Simulation summary

[GLLB-SC] CsTaB2O6 (space group Cm): theoretical offset of the lowest direct bandgap above the fundamental bandgap with the GLLB-SC functional = 0.34 eV
[GLLB-SC] Rb₂HfSe₃ (space group C2/c): theoretical offset of the lowest direct bandgap above the fundamental bandgap with the GLLB-SC functional = 0.00 eV